Cs2PdHgCl6 (I4/mmm, no. 139), (100) surface, 14.8 Å film by r²SCAN → ionization potential 6.22 eV
ZrSnO4 (C2/c), (001) surface, 3.8 Å film by r²SCAN+rVV10 → ionization potential 7.03 eV
TiS2I2, vanadium incorporated on the titanium sublattice in a sheet, 1 in 8 by HISS → ionization potential 6.72 eV
HgAs2 (P-3m1, no. 164), (11-20) surface, 9.2 Å film by r²SCAN → ionization potential 4.78 eV